[HSE06] CaZrIr4Si4 [P4/mmm], Pd_Ir, 1/12 substitution (remark: doubtful: it includes the strain energy of another functional's geometry): substitution energy = 0.67 eV
[PBEsol] In4N3P [P3m1], Ga_In (site 2 of 4), 1/16 substitution: substitution energy = -0.25 eV
[BLYP] Ba2In7Al [C222], Hg_In (site 1 of 5), 1/21 substitution (remark: doubtful: it includes the strain energy of another functional's geometry): substitution energy = -0.62 eV
[HSE06] ZrAu [P4/mmm], Li_Au, 1/16 substitution: substitution energy = 1.09 eV
[r²SCAN] VNi [Pnma], Ta substituting for V (10-fold site), 1 in 16: substitution energy = -0.05 eV
[PET-OMat-S (machine-learned potential)] Ti3Sb [I4/mmm], Pb_Sb, 1/9 substitution: substitution energy = 1.12 eV
[HSE06] Ta4InC2As [P-6m2], Si_As, 1/4 substitution: substitution energy = 0.41 eV
[r²SCAN-L] Sc5Ru4Ga [P4/mmm], Cd_Ga, 1/4 substitution (remark: doubtful: it includes the strain energy of another functional's geometry): substitution energy = 0.71 eV